First-principles data

rev-vdW-DF2 run on clean aluminum (111) surface, ordered monolayer of the amine C12H27N (R-NH2 → RNH2*, R = dodecyl), coverage 4.15 molecules nm⁻², 2 per surface cell (remark: not checked against measurements) finished: Φ_bare = 4.23 eV
rev-vdW-DF2 run on Ni substituted for one N atom 4.3 Å below the TiN(100) surface (remark: this method missed its lab check on pure metals) finished: substitution energy (Ni taken from ferromagnetic solid Ni, N returned to gaseous NH3 minus 3/2 H2) = 4.55 eV